Calculations on CaLaAuCd [#216] (keeping the CaLaAuZn lattice) with DFT-r2SCAN yield a density of states within about 0.2 eV of the Fermi energy of 0.646 states/eV per atom, an average electron speed at the Fermi level of 4.651 10⁵ m/s, an isotropic shear modulus μ (Hill approximation) of 23.15 GPa, an E<sub>VRH</sub> of 62.70 GPa, a stiffness matrix element C11 of 94.44 GPa and a stiffness matrix element C12 of 60.15 GPa. With DFT (LDA), we obtain for V3NiS6 [R-3] a density of states within about 0.2 eV of the Fermi energy of 0.851 states/eV per atom, a DOS spin polarization near E<sub>F</sub> of 54.18 % and a maximum atom-resolved spin moment of 1.030 μ_B. Calculations on VMn<sub>2</sub> [#227] with SCAN+rVV10 yield a density of states within about 0.2 eV of the Fermi energy of 1.469 states/eV per atom. Calculations on Ti<sub>2</sub>RuSi<sub>2</sub> [#127] (-1.6% axial strain in the [100] direction) with HLE17 yield a density of states within about 0.2 eV of the Fermi energy of 0.638 states/eV per atom. With DFT-PBEsol, we obtain for LaNiSn2 [Cmcm] a density of states within about 0.2 eV of the Fermi energy of 0.478 states/eV per atom. Calculations on Sr2Pt3LiBi4 [P-4m2] with mBEEF yield a density of states within about 0.2 eV of the Fermi energy of 0.363 states/eV per atom. With DFT-HSE06, we obtain for Sr<sub>2</sub>LiAgIn<sub>4</sub>Pb<sub>2</sub> [#38] a density of states within about 0.2 eV of the Fermi energy of 0.152 states/eV per atom. Calculations on Sc<sub>2</sub>Pt<sub>6</sub>B [#225] (keeping the Sc<sub>2</sub>Ni<sub>6</sub>B lattice) with DFT (LDA) yield a density of states within about 0.2 eV of the Fermi energy of 0.890 states/eV per atom.